Computed values

At the HSE06 hybrid DFT level, Cs4Rb4TeSe3 (space group I4mm) (remark: doubtful: it includes the strain energy of another functional's geometry) shows an energy of mixing ΔE_mix (reference states: CsRbTe and CsRbSe, both in space group P4/nmm) of 5.444 meV per atom.